Computed values

WCu (Pmma) was studied in PET-OMat-S (machine-learned potential), where its ΔH$_{f}$ equals 0.34 eV per atom.
Within r2SCAN+rVV10, LaRu$_{2}$Zn$_{2}$C (P4/mmm, tetragonal) is found to have a ΔH$_{f}$ of -0.34 eV per atom.
Pb2Cd2SeTe3 (I4/mmm) was studied in PET-MAD-S 1.6 (machine-learned potential), where its ΔH$_{f}$ equals -0.47 eV per atom.
CaLaCuAsP (Cm, monoclinic) was studied in PBEsol, where its ΔH$_{f}$ equals -1.00 eV per atom.
IrNi$_{4}$ (Immm, orthorhombic) was studied in PET-OMat-S (machine-learned potential), where its ΔH$_{f}$ equals 0.03 eV per atom.
Within HSE06, Rb$_{2}$PbSb$_{2}$ (Ibam, orthorhombic) is found to have a ΔH$_{f}$ of -0.31 eV per atom.
Hf$_{2}$Nb$_{3}$CrN$_{6}$ (P3m1, trigonal) was studied in PBEsol, where its ΔH$_{f}$ equals -1.28 eV per atom.
Within r2SCAN, V$_{3}$GeN (Cmcm, orthorhombic) (remark: doubtful: it includes the strain energy of another functional's geometry) is found to have a ΔH$_{f}$ of -0.80 eV per atom.
MgCdZn$_{2}$Te$_{4}$ (I$\bar{4}$m2, tetragonal) was studied in TPSS (remark: doubtful: it includes the strain energy of another functional's geometry), where its ΔH$_{f}$ equals -0.35 eV per atom.
BaPdPO$_{6}$ (P312, trigonal) was studied in TM, where its ΔH$_{f}$ equals -1.70 eV per atom.
Sc2NiCu2 (I4/mmm) was studied in MACE-MPA-0 (machine-learned potential), where its ΔH$_{f}$ equals -0.34 eV per atom.
Co2PtAl4 (R-3m) (R-3m order with 50% unlike pairs) was studied in r2SCAN, where its ΔH$_{f}$ equals -0.68 eV per atom.
NaBaAgHfS$_{4}$ (P$\bar{4}$2c, tetragonal) was studied in HSE06, where its ΔH$_{f}$ equals -1.47 eV per atom.
Within TM, Hf2FeSi (Pmmn) (remark: doubtful: it includes the strain energy of another functional's geometry) is found to have a ΔH$_{f}$ of -0.60 eV per atom.
TaPtS$_{4}$ (P2/m, monoclinic) was studied in r2SCAN+D3(BJ), where its ΔH$_{f}$ equals -0.76 eV per atom.
calcium zinc oxysulfide (CaZnOS) (P6$_{3}$mc, hexagonal) was studied in TM, where its ΔH$_{f}$ equals -1.91 eV per atom.
Ti2V2Si4As3P (I4mm) was studied in r2SCAN, where its ΔH$_{f}$ equals -0.56 eV per atom.
Within HSE06+D3(BJ), InGaSTe (P3m1, trigonal) (remark: doubtful: it includes the strain energy of another functional's geometry) is found to have a ΔH$_{f}$ of -0.48 eV per atom.
Within PBEsol, AgCuF6 (P312) is found to have a ΔH$_{f}$ of -1.17 eV per atom.
Ba$_{7}$Bi$_{3}$N$_{2}$ (I4/mmm, tetragonal) was studied in SevenNet-l3i5 (machine-learned potential), where its ΔH$_{f}$ equals -0.81 eV per atom.
Within PBEsol, TaMnNi$_{2}$ (P4/mmm, tetragonal) is found to have a ΔH$_{f}$ of -0.24 eV per atom.
V3NbAl2N2 (P3m1) was studied in r2SCAN, where its ΔH$_{f}$ equals -0.87 eV per atom.
Mg$_{2}$TeCl$_{2}$ (P$\bar{3}$m1, trigonal) was studied in r2SCAN+rVV10, where its ΔH$_{f}$ equals -1.63 eV per atom.
PoAsBr (P3m1, trigonal) was studied in vdW-DF-cx, where its ΔH$_{f}$ equals -0.45 eV per atom.